Computed values

formula & space group & method & result \\
\hline
thallium yttrium bismuth telluride Tl3YBi2Te6 & No. 12 & r²SCAN+rVV10 & field gradient Vzz (Y) 0.69 ×10²¹ V/m²; field gradient's asymmetry (Y) 0.49; field gradient Vzz (Bi) -4.97 ×10²¹ V/m²; field gradient's asymmetry (Bi) 0.12; quadrupole coupling size (Bi) 50.7 MHz; highest NQR line (Bi) 8.43 MHz \\
TmNiAl4 & Cmcm & r2SCAN & field gradient Vzz (Ni) -2.00 ×10²¹ V/m²; field gradient's asymmetry (Ni) 0.92; quadrupole coupling size (Ni) 7.84 MHz; highest NQR line (Ni) 4.44 MHz \\
hydrogen sulfide & No. 142 & r²SCAN+rVV10 & field gradient Vzz (H) 2.18 ×10²¹ V/m²; field gradient's asymmetry (H) 0.15; quadrupole coupling size (H) 0.151 MHz; highest NQR line (H) 0.119 MHz; field gradient Vzz (S) -23.1 ×10²¹ V/m²; field gradient's asymmetry (S) 0.61 \\
Sr2CaWO6 & P21/c & r2SCAN & field gradient Vzz (Sr) -4.49 ×10²¹ V/m²; field gradient's asymmetry (Sr) 0.18; quadrupole coupling size (Sr) 33.1 MHz; highest NQR line (Sr) 5.50 MHz; field gradient Vzz (Ca) 0.60 ×10²¹ V/m²; field gradient's asymmetry (Ca) 0.69 \\